Calculations on Ag1 H1 Se1 (Aem2) ((100) biaxial strain, ε = +3%) with LDA yield a volume per atom of 18.3 Å^3/atom.

With MACE-MPA-0 (machine-learned potential), we obtain for Na1 S1 Se1 Tl1 (I212121) (remark: doubtful: it relaxed to a cell whose proportions differ from the given one's by over 8%) a volume per atom of 31.4 Å^3/atom.

With HSE, we obtain for Co1 Cu2 La1 (R3m) a volume per atom of 18.1 Å^3/atom.

Calculations on Ca2RhAl3 (R-3m) with r2SCAN+SOC yield a volume per atom of 19.6 Å^3/atom.